Calculated properties

MnLa3O3NTe in P4/nmm was studied in DFT-r2SCAN, where its formation energy per atom equals -2.68 eV atom⁻¹.

PtLuGe in P-6m2 was studied in DFT-r2SCAN, where its formation energy per atom equals -1.13 eV atom⁻¹.